beta-gallium sesquioxide, substitutional zirconium on the gallium site next to a gallium vacancy, charge -2, on the Ga site with 4 O at 1.84 to 1.87 Å, atom: Zr with 6 O at 2.05 to 2.09 Å, part of the defect; r2SCAN; ground-state Bader charge of Zr: 2.65 e
ZrO₂(1̄11) (monoclinic, hydroxylated, bridging OH at 4.5 nm⁻²), surface Zr atom (bonded to 6 O, and to Cl of the adsorbate; 1.6 Å below the adsorbate-free surface's top heavy atom; one of 2 alike) beside intact adsorbed BCl3, coverage 0.75 × 10¹⁴ cm⁻²; r2SCAN on r2SCAN+rVV10 geometries (remark: a bond of the surface opens); ground-state Bader charge of Zr: 2.62 e; atoms-in-molecules (AIM) charge on Zr with the core vacancy present and its charge counted: 2.67 e; highest minus lowest initial-state Zr 3d5/2 core-level shift (CLS) among like atoms: 0.27 eV